{"formula": "orthorhombic CuFrO₂", "sg": "Cmcm", "xc": "GGA-PBEsol", "remark": "doubtful", "hole conductivity effective mass (directional harmonic mean) [m_0]": 3.027}
{"formula": "tetragonal Nb₂Si", "sg": "I4/mcm", "xc": "GGA-PBEsol", "formation enthalpy [eV atom⁻¹]": -0.63}
{"formula": "tetragonal PtSe", "sg": "P4₂/m", "xc": "r²SCAN", "mean atomic volume [A^3/atom]": 19.9}
{"formula": "Ag₂GeSr₂", "case": "(010)-cut slab, thickness ≈ 12 Å, indices referred to the ordered cell, Au substituted for the outermost Ag", "xc": "GGA-PBEsol", "workfunction [eV]": 3.01}